compound	system	theory	remark	result
Ga-doped wurtzite Zn0.67Mg0.33O with Ga on 4.17% of cation sites and charge-compensating vacancies on 2.08% of cation sites	no applied stress, one SQS realization with cell contents Zn29Mg16Ga2O48, uniformly poled (one domain)	DFT (PBEsol)	the same calculation in r2SCAN+rVV10 missed its lab check	d33 16.3 pm/V; d31 -7.3 pm/V; d15 -11.3 pm/V; piezoelectric strain coefficient d33,f of a laterally clamped film, along c 8.25 pm/V
Hf0.5Zr0.5O2 (polar orthorhombic, No. 29) doped with Zn and W on 3.12% and 3.12% of the cation sites respectively	stress-free, one Hf15Zr15ZnWO64 SQS, monodomain, 1 = long axis, 3 = polarization direction with fluorite as the nonpolar reference	DFT-LDA	not checked against measurements	d33 -3.0 pm/V; d31 -2.2 pm/V; d32 -2.1 pm/V; d15 -2.3 pm/V; d24 8.0 pm/V; piezoelectric strain coefficient d33,f of a laterally clamped film, along c -4.45 pm/V
Ho-substituted polar orthorhombic HfO2 with Ho on 18.8% of cation sites and 4.69% of the O sites vacant to compensate it	stress-free, one Hf26Ho6O61 SQS, monodomain, 1 = long axis, 3 = polarization direction with fluorite as the nonpolar reference	DFT (PBEsol)	not checked against measurements; the polar phase is strongly distorted	d33 -1.1 pm/V; d31 4.2 pm/V; d32 -0.2 pm/V; d15 6.3 pm/V; d24 10.6 pm/V; piezoelectric strain coefficient d33,f of a laterally clamped film, along c 0.15 pm/V
polar orthorhombic (Pca21) HfO2 with Ag on 6.25% of the cation sites and compensating vacancies on 4.69% of the O sites	stress-free, one quasi-random Hf30Ag2O61 cell, single domain, axis 1 the long one and 3 along the polarization as counted from fluorite	HSE06 hybrid DFT	not checked against measurements; uncertain, as one strain is very soft	d33 -1.0 pm/V; d31 4.5 pm/V; d32 -5.0 pm/V; d15 8.1 pm/V; d24 12.3 pm/V
polar orthorhombic (Pca21) ZrO2 with Zn on 6.25% of the cation sites and W on 6.25% of the cation sites	stress-free, one quasi-random Zr28Zn2W2O64 cell, single domain, axis 1 the long one and 3 along the polarization as counted from fluorite	DFT (PBEsol)	not checked against measurements	d33 -2.3 pm/V; d31 -5.3 pm/V; d32 -2.9 pm/V; d15 -4.1 pm/V; d24 10.8 pm/V; piezoelectric strain coefficient d33,f of a laterally clamped film, along c -4.74 pm/V